* galena (PbS) (Fm3̄m, no. 225), (001) surface, 6.0 Å thick: PET-MAD-S 1.6 (machine-learned potential) E_surf 0.13 J/m²
* low cristobalite (SiO₂), (100) surface, 10.2 Å thick: GGA-PBE E_surf 1.92 J/m²; vs experiment: SiO2 (phase not stated): mean surface energy = 0.3 J/m²
* Mg(101̄1) surface (R3̄m, no. 166), 11.0 Å thick: GGA-PBE E_surf 0.60 J/m²; vs experiment: Mg (P63/mmc): mean surface energy = 0.79 J/m²
* rhombohedral Sb (R-3m), (11-20) surface, 4.4 Å film: LDA (remark: doubtful: it includes the strain energy of another functional's geometry) E_surf 0.46 J/m²
* M'-YTaO4 (P2/c), (010) surface, 5.5 Å film: PET-OMAD-S (machine-learned potential) E_surf 0.69 J/m²
* Li₃Cl₂I(100) surface (I4/mmm, no. 139), 3.9 Å thick: PET-OMAD-S (machine-learned potential) E_surf 0.14 J/m²
* Mg₅Pb(101̄0) surface (P6̄2m, no. 189), 4.8 Å thick: GGA-PBEsol E_surf 0.79 J/m²
* Te(0001) surface (P3₁21, no. 152), 8.0 Å thick: r2SCAN+D3(BJ) (remark: doubtful: it includes the strain energy of another functional's geometry) E_surf 0.69 J/m²
* FeCo2Si6 (P-3m1), (10-10) surface, 13.0 Å film: PET-OMat-S (machine-learned potential) E_surf 1.70 J/m²
* PbZnSSe(112̄0) surface (P3m1, no. 156), 5.9 Å thick: LDA (remark: doubtful: the cells may differ in a second way, such as a distortion that only some of them made, so their differences needn't come from the stated change) E_surf 0.31 J/m²
* SnS₂(110) surface (I4̄2d, no. 122), 6.1 Å thick: GGA-PBE (remark: doubtful: it includes the strain energy of another functional's geometry) E_surf 0.31 J/m²
* B1 NaCl(110) surface, 7.9 Å thick: PET-OMat-S (machine-learned potential) E_surf 0.31 J/m²; vs experiment: NaCl (Fm-3m): surface energy = 0.3 J/m² (single crystal)
* HfMoP (P-62m), (10-10) surface, 18.0 Å film: PET-MAD-S 1.6 (machine-learned potential) E_surf 2.36 J/m²
* C54 TiSi₂(001) surface (Fddd, no. 70), 4.3 Å thick: GGA-PBE E_surf 1.80 J/m²
* ZrVC2 (R-3m), (11-20) surface, 4.7 Å film: MACE-MPA-0 (machine-learned potential) E_surf 2.71 J/m²
* OsCoSb₄(110) surface (P2/m, no. 10), 8.5 Å thick: LDA E_surf 1.16 J/m²
* Hf₂NbN₃(001) surface (Immm, no. 71), 19.0 Å thick: GGA-PBEsol E_surf 2.99 J/m²
* monoclinic Ga₂O₃(100) surface, 11.9 Å thick: PW91 (remark: doubtful: it includes the strain energy of another functional's geometry) E_surf 0.45 J/m²
* Na₃Pb₂(110) surface (C2/m, no. 12), 10.1 Å thick: LDA E_surf 0.22 J/m²
* TaW6 (C2/m), (001) surface, 14.0 Å film: EAM (force field) E_surf 3.02 J/m²
* ordered GaP₀.₅As₀.₅(112̄0) surface (P3m1, no. 156), 7.8 Å thick: PET-MAD-S 1.6 (machine-learned potential) E_surf 0.67 J/m²
* CoGa₂(001) surface (P4/mmm, no. 123), 22.8 Å thick: GGA-PBE E_surf 1.11 J/m²
* NiSi (Pmmn), (001) surface, 18.7 Å film: r²SCAN E_surf 1.99 J/m²
* CdMnTe₂(112̄0) surface (R3m, no. 160), 4.6 Å thick: GGA-PBE (remark: not the ground state) E_surf 0.22 J/m²